First-principles data

formula  symmetry  method  surface energy [J/m2]
hexagonal rhenium diboride (21-30) surface  P6₃/mmc  r2SCAN meta-GGA  3.77